Computed values

Task: estimate the ωB97X result for tetragonal Ba$_{4}$PBiS (I4mm, No. 107).
Answer: calculated band gap 4.77 eV